DFT results

## In₂GaAlSb₄ (Cm), (001)-plane biaxial strain: +4.5%, cell clamped out of plane
MACE-MPA-0 (machine-learned potential) results
strain energy: 38.60 meV/atom
average in-plane stress (tensile positive): 3.787 GPa